When Ba3HfSn2O9 in P4/mmm (-2% biaxial strain parallel to (001)) is calculated with r²SCAN, the cell volume per atom is 13.8 A^3/atom.
When α-MgH2 in P42/mnm is calculated with HSE06, the calculated minimum direct band gap is 5.783 eV.